First-principles data

Ag₂BiGeTe₄ (space group I4̄2m) by r²SCAN+rVV10 => resistivity × MFP, worst axis 388 ×10⁻¹⁶ Ω m²
C36 ZrFe2 (space group P63/mmc) by r2SCAN meta-GGA => occupation n_4d per Zr atom 3.2, normalized first moment of the occupied Zr 4d projected density of states about EF -2.29 eV, occupation n_3d per Fe atom 6.7, normalized first moment of the occupied Fe 3d projected density of states about EF -2.57 eV
Al₃MgPt₄ (space group Pmma) by r2SCAN meta-GGA => spectral extent of optical hyperbolicity 0.00 eV, mean imaginary dielectric constant ε₂ due to interband transitions at wavelengths of 800 to 2500 nm 39
Ca8Ag2Bi (space group C2/m) by r2SCAN meta-GGA => volume-normalised absorption cross-section of a small spherical particle in water over 400–700 nm 39 μm²/μm³, volume-normalised absorption cross-section of a small spherical particle in water over 700–1350 nm 6.7 μm²/μm³
Br₆CsNpV (space group P312) by r²SCAN+U => magnitude of the Np spin magnetic moment with spin-orbit coupling 3.65 μ_B, magnitude of the V spin magnetic moment with spin-orbit coupling 2.61 μ_B, total spin magnetic moment with spin-orbit coupling 6.88 μB per formula unit
SeTe₃ (space group Im3̄m) by r²SCAN+rVV10 => total DOS at the Fermi energy calculated with SOC 0.53 per eV per atom
Ti4SiPN2 (space group P-6m2) by r2SCAN meta-GGA => resistivity × MFP, worst axis 25.6 ×10⁻¹⁶ Ω m²
La₃N₄Nb₂P₂ (space group I4/mmm) by r2SCAN meta-GGA => real part of the relative permittivity at 633 nm 15, Im(ε) at 633 nm 9.3
CuO₃P (space group Pbcm) by r²SCAN+rVV10 shifted to the HSE06 gap => static index of refraction (electronic only) 1.76, ε_inf 3.11, RI at 589 nm 1.80, long-wavelength birefringence 0.107, birefringence at a wavelength of 589 nm 0.129, reciprocal dispersive power 30
cordylite (BaC₄Ce₂FNaO₁₂) by r²SCAN+U => distance between the nearest carbon and oxygen atoms 1.28 Å, distance between the nearest cerium and fluorine atoms 2.37 Å, distance between the nearest sodium and oxygen atoms 2.37 Å, distance between the nearest barium and oxygen atoms 2.96 Å
Al₇CaCu₂La₂ (space group R3̄m) by r2SCAN meta-GGA => occupation n_3p per Al atom 2.3, normalized first moment of the occupied Al 3p projected density of states about EF -2.92 eV
FeTa₂ (space group P3̄m1) by r2SCAN meta-GGA => net magnetic moment μ 0.0 μB per atom